Simulation summary

| Compound | Case | Functional | Remark | Average high-frequency dielectric constant ε∞ |
|---|---|---|---|---|
| tetragonal (P42/nmc) HfO2 with Ba on 6.25% of the cation sites and Ta on 12.5% of the cation sites | stress-free, one quasi-random Hf26Ta4Ba2O64 cell | PBEsol | not checked against measurements; the tetragonal cell is distorted, and is tetragonal only on average | 5.23 |